Computed values

r2SCAN+U predicts that BaAg2NiF6 [P21/c] has an asymptotic Curie temperature of -0.51 K.

r2SCAN predicts that Fe2RhAl4 [P2/m] has an asymptotic Curie temperature of 536 K.

r2SCAN+rVV10 predicts that TcCl4 [Pbca] has an asymptotic Curie temperature of -30 K. As measured, it has a Curie-Weiss temperature of -57 K (crude Curie-Weiss fit to three higher-temperature points, magnetic susceptibility).

r2SCAN+U predicts that AgMn6(P3O10)(P2O7)2 [P21/m] has an asymptotic Curie temperature of -5.6 K.

r2SCAN+U gives CoFeP2O7 [P1] an asymptotic Curie temperature of -4.7 K.

r2SCAN+U predicts that CsK2Mn(PO4)2 [C2/m] has an asymptotic Curie temperature of -30 K.

r2SCAN predicts that K2Cr2TiS6 [C2/m] has an asymptotic Curie temperature of 47 K.

r2SCAN predicts that La2MoO5 [P4/m] has an asymptotic Curie temperature of -464 K.

r2SCAN predicts that FeN [F-43m] (remark: With all its spins parallel, the crystal lies 261 meV per spin above this order in r2SCAN, which is far less than in the model. So its spins don't follow the model, and none of these values can be relied on) has an asymptotic Curie temperature of -3610 K.

r2SCAN+rVV10 predicts that ordered CsGdTe0.5S1.5 [P3m1] has an asymptotic Curie temperature of -9.7 K.

r2SCAN+U predicts that Ba2YWO6 [P42/m] has an asymptotic Curie temperature of 16 K.

r2SCAN gives hexagonal Ti6Sn5 an asymptotic Curie temperature of 83 K.

r2SCAN+U predicts that Na2CoPt2O6 [C2/m] has an asymptotic Curie temperature of -0.53 K.

r2SCAN+U+rVV10 gives RbCuFe2Cl8 [C2/m] an asymptotic Curie temperature of -19 K.

r2SCAN predicts that ScTaAl2 [Pmmm] has an asymptotic Curie temperature of 197 K.

r2SCAN+U gives Sr3HfV2O9 [C2] an asymptotic Curie temperature of 29 K.

r2SCAN+U gives Li2MnP2O7 [P21/c] an asymptotic Curie temperature of -0.40 K.

r2SCAN predicts that Sr2LaRuO6 [P21/c] has an asymptotic Curie temperature of -145 K.

r2SCAN predicts that Rb2K2OsO4 [C2/m] has an asymptotic Curie temperature of -2.7 K.

r2SCAN+U+rVV10 gives Ag2MoCl6 [P-1] an asymptotic Curie temperature of 9.5 K.

r2SCAN gives 6H-perovskite Ba3CeRu2O9 an asymptotic Curie temperature of -215 K.

r2SCAN gives Ba3Cr2H12 [P-3m1] an asymptotic Curie temperature of 2.4 K.

r2SCAN gives YFeNiGe2 [I-4m2] an asymptotic Curie temperature of 44 K.

r2SCAN gives TaFeB4 [P6/mmm] an asymptotic Curie temperature of -855 K.